Calculated properties

At the HSE06-D3(BJ)//r²SCAN+rVV10 level, the reaction Zr(NMe2)4 → Zr(NMe2)3* + NMe2* (Zr(NMe2)4 = tetrakis(dimethylamido)zirconium) at a full inhibitor layer of butanethiol (bound by BuSH + OH* → C4H9S* + H2O; 3.0 per nm²), less one molecule per cell, on hydroxylated monoclinic ZrO2(-111), with 4.5 bridging OH per nm² (1.33 nm² cell) (remark: not checked against measurements; in the adsorbed product the ligand only bridges to the surface) shows a ΔE_rxn (separated reactants → adsorbed products) of -2.11 eV.
According to optB88-vdW//r²SCAN+rVV10, the reaction O-H* + Si(OH)(OtBu)3 → O-Si(OH)(OtBu)2* + tBuOH (Si(OH)(OtBu)3 = tris(tert-butoxy)(hydroxy)silane) at a full inhibitor layer of (dimethylamino)trimethylsilane (bound by SiMe3(NMe2) + H* → SiC3H9* + C2H7N; 0.7 per nm²) on methylated amorphous SiO₂ with 2.8 × 10¹⁴ Si-CH₃/cm² and 1.4 × 10¹⁴ OH/cm² (SiOCH model) (slab cell with a surface area of 1.45 nm²) (remark: not checked against measurements; one patch of a glass that a learned potential made; the slab may have a lower form) has an apparent activation energy relative to the separated reactants of 0.75 eV, an activation energy Ea referenced to the adsorbed state of 2.02 eV, a shift of the transition-state energy by the inhibitor, inhibited less uninhibited surface, each at its best site of 0.99 eV, a ΔE_rxn (separated reactants → adsorbed products) of -0.65 eV and a reaction energy from the separated reactants to the separated products of -0.18 eV.
At the r²SCAN+rVV10 level, the reaction Mo(NtBu)2(NMe2)* + H2 → MoH(NtBu)(NHtBu)(NMe2)* on amorphous WO3 with 4.1 OH per nm² (a model of tungsten's native oxide), carrying the product of O-H* + Mo(NtBu)2(NMe2)2 → O-Mo(NtBu)2(NMe2)* + HNMe2 (1.46 nm² cell) (remark: one patch of a glass that a learned potential made; the precursor's own reaction is doubtful) shows a transition-state Bader charge of the reacting Mo atom of 2.28 e and a transition-state Bader charge of the reacting N atom of -1.15 e.
According to transition-state theory on r²SCAN+rVV10, the reaction [C4H9O3P]H* + Ru(EtCp)2 → [C4H9O3P]Ru(EtCp)* + EtCpH (Ru(EtCp)2 = bis(ethylcyclopentadienyl)ruthenium) at a full inhibitor layer of butylphosphonic acid (bound by BuPO3H2 → PC4H10O3* + ½ H2; 5.4 per nm²), less one molecule per cell, on bare cobalt(0001) (surface cell area 1.47 nm², p = 10 Pa) (remark: not checked against measurements; from a constrained structure, not a true saddle; with estimated vibrations) has a lg(A/s⁻¹) for the forward reaction of the adsorbed reactant, T = 250 °C of 13.1 and a log10 k_fwd (k_fwd in s⁻¹, adsorbed reactant) at 250 °C of -21.9.
According to optB88-vdW//r²SCAN+rVV10, the reaction N-H* + RuCp2 → N-Ru(C5H5)* + CpH (RuCp2 = bis(cyclopentadienyl)ruthenium) on amorphous Si₂N₂O (1.7 NH₂/nm², 3.4 OH/nm², 3.4 NH/nm²) (slab cell with a surface area of 1.18 nm²) (remark: not checked against measurements; its edge-sharing tetrahedra may be unusually reactive; one patch of a glass that a learned potential made; the slab has a lower form) has a ΔE_rxn (separated reactants → adsorbed products) of 0.66 eV, a reaction energy from the separated reactants to the separated products of 2.36 eV and an energy cost of desorbing the volatile by-product of 1.71 eV.
According to r²SCAN+rVV10, tetrakis(dimethylamido)hafnium adsorbed on bare tetragonal W2N(001), of the β-Mo2N type (1.46 nm² cell) (remark: not checked against measurements; the slab has a lower form) has an adsorption energy for molecular (undissociated) adsorption, negative if favourable of -4.87 eV.
At the ωB97M-V//r²SCAN+rVV10 level, the reaction F* + Hf(MeCp)2Me(OMe) → OMe* + Hf(MeCp)2MeF (Hf(MeCp)2Me(OMe) = methoxo(methyl)bis(methylcyclopentadienyl)hafnium) on a-Si₃N₄ surface at coverages of 4.3 nm⁻² for F and 4.3 nm⁻² for NH (slab cell with a surface area of 1.16 nm²) (remark: r2SCAN+rVV10 missed its lab check on barriers; a higher saddle may lie on the way; its edge-sharing tetrahedra may be unusually reactive; one patch of a glass that a learned potential made; the slab has a lower form) shows an activation energy Ea referenced to the adsorbed state of 0.98 eV and an apparent activation energy relative to the separated reactants of -0.17 eV.
At the r²SCAN+rVV10 level, the reaction Ru(tmm)(CO)3 → Ru(tmm)(CO)2* + CO* (Ru(tmm)(CO)3 = tricarbonyl(trimethylenemethane)ruthenium) at a full inhibitor layer of butyltrihydroxysilane (bound by Si(nBu)(OH)3 → SiC4H11O3* + ½ H2; 5.4 per nm²), less one molecule per cell, on bare copper(111) (slab cell with a surface area of 1.48 nm²) (remark: not checked against measurements; a lower path may exist; a surface atom is drawn up, over an unknown barrier; from a constrained structure, not a true saddle; the inhibitors move aside, over an unknown barrier; the reference layer relaxed to a lower form) shows an apparent activation energy relative to the separated reactants of 3.85 eV, an activation energy Ea referenced to the adsorbed state of 4.27 eV and a shift of the transition-state energy by the inhibitor, inhibited less uninhibited surface, each at its best site of 4.47 eV.